Calculated properties

## SnZn2Al3 (P4/mmm)
PBEsol results
calculated band gap: 0.00 eV